{"compound": "Hg₄MgSe₂Te₃", "space_group": "I-4m2", "method": "DFT-LDA", "remark": "doubtful: it includes the strain energy of another functional's geometry", "enthalpy of formation [eV/atom]": -0.3}